Calculated properties

Calculations on Ca$_2$CdNiO$_6$ [P4/mmm] with RPBE yield a mean density of states in a window of roughly ±0.2 eV centred on E$_F$ of 0.666 states/eV per atom, a degree of spin polarisation around E$_F$ of -63.22 % and a highest spin moment of any atom of 0.557 μ_B.